Simulation summary

compound & symmetry & system & theory & result \\
\hline
Cu & Fm$\bar{3}$m & (100) cleavage through a layer of substitutional S on Cu sites, 1 S per 4 primitive in-plane unit cells (planar density 3.92 × 10¹⁴ cm⁻²), electrically neutral cell, fracture plane between layers initially 1.79 Å apart & r2SCAN & rigid separation energy (at a rigid opening of 0.25 Å) 0.207 J/m²; rigid separation energy (at a rigid opening of 0.45 Å) 0.520 J/m²; rigid separation energy (at a rigid opening of 0.55 Å) 0.692 J/m²; rigid separation energy (at a rigid opening of 0.65 Å) 0.864 J/m²; rigid separation energy (at a rigid opening of 0.9 Å) 1.269 J/m²; rigid separation energy (at a rigid opening of 1.4 Å) 1.876 J/m² \\
TiN & Fm$\bar{3}$m & (100) cleavage through a layer of substitutional F on N sites, F coverage 2.79 nm⁻², i.e. 1 per 4 surface primitive cells, neutral supercell, 2.12 Å interplanar spacing at the cut, both fracture faces terminated by Ti and N & r2SCAN & rigid separation energy (at a rigid opening of 2.2 Å) 3.041 J/m²; rigid separation energy (rigidly separated, far apart) 3.353 J/m² \\